With GLLB-SC, we obtain for CsGeI2Br in Pmmm, orthorhombic (uniaxial strain ∥ [100]: -1%) a hole mass (harmonic mean over directions) of 0.407 m_e.
With PBEsol, we obtain for cubic lithium bismuthide a hole mass (harmonic mean over directions) of 0.216 m_e.
Calculations on Li7TaO6 in R3 (+1% biaxial strain in the (0001) plane) with PBE yield a hole mass (harmonic mean over directions) of 1.180 m_e, an energy relative to the unstrained cell of 1.006 meV/atom and a mean in-plane stress, positive in tension of 1.662 GPa.
Calculations on WMoS4 in Cm, monoclinic ((100) in-plane biaxial strain of -1.2%) with GFN1-xTB (tight binding) yield a hole mass (harmonic mean over directions) of 0.790 m_e, an energy relative to the unstrained cell of 3.396 meV/atom and a mean in-plane stress, positive in tension of -2.691 GPa.
Calculations on Ge4Se3Te in Pm, monoclinic with LDA yield a hole mass (harmonic mean over directions) of 0.363 m_e.
With GLLB-SC, we obtain for Ca4NSbBr2 in I-4m2, tetragonal (remark: doubtful) a hole mass (harmonic mean over directions) of 1.018 m_e.
With LDA, we obtain for In3AlN4 in C2/m, monoclinic a hole mass (harmonic mean over directions) of 0.854 m_e.
Calculations on phenacite-type germanium nitride ((0001) in-plane biaxial strain of -1%) with PBE (remark: doubtful) yield a hole mass (harmonic mean over directions) of 1.687 m_e.
With PBEsol, we obtain for GaTaC2 in P63mc (remark: doubtful) a hole mass (harmonic mean over directions) of 4.044 m_e.
With PBEsol, we obtain for Sn2GeSiO8 in Cmmm, orthorhombic (uniaxial strain ∥ [010]: -3%) a hole mass (harmonic mean over directions) of 1.300 m_e, an energy relative to the unstrained cell of 14.40 meV/atom and a uniaxial stress, positive in tension of -14.90 GPa.
Calculations on PZT 50/50 in Amm2, orthorhombic (+2% strain along [100], no Poisson relaxation) with vdW-DF-C09 yield a hole mass (harmonic mean over directions) of 0.558 m_e.
With PBE, we obtain for GeTi2O6 in C2, monoclinic (remark: doubtful) a hole mass (harmonic mean over directions) of 2.745 m_e.